Calculated properties

DFT (r2SCAN) gives W8Ru (space group I4/mmm) a W 5d orbital occupancy per atom of 4.9, an occupied W 5d band centre relative to EF of -3.37 eV, a Ru 4d orbital occupancy per atom of 7.2 and an occupied Ru 4d band centre relative to EF of -3.61 eV. r2SCAN+rVV10 predicts that Br₇K (space group #63) has an effective hole mass parallel to a of 0.69 mₑ and an effective mass of holes in the b direction of 0.72 mₑ.